First-principles data

Crystal & Space group & System & Theory & Remark & net magnetic moment μ [μB/atom] \\
\hline
O & No. 136 & - & DFT (LDA) & - & 1.00 \\
copper ruthenium fluoride Cu3RuF7 & Cm & - & DFT-r2SCAN & - & 0.18 \\
Ba$_2$CoPO$_6$ & No. 225 & FM & DFT-PBEsol & - & 0.40 \\
TiCo6Ge5 & Cmmm & - & HSEsol & - & 0.52 \\
Sr2MgReO6 & I4/m & - & DFT-PBEsol & - & 0.09 \\
Fe$_7$Al & No. 225 & - & DFT-r2SCAN & - & 2.34 \\
Tl$_2$MnSnTe$_4$ & No. 121 & +2% (001) biaxial strain, out-of-plane dimension fixed & BLYP & - & 0.00 \\
Ta$_2$WVTe$_8$ & No. 156 & under biaxial strain of +1.6% in the (0001) plane & r2SCAN+rVV10 & doubtful: the cells may be in different spin or electronic states, so their differences needn't come from the stated change & 0.09 \\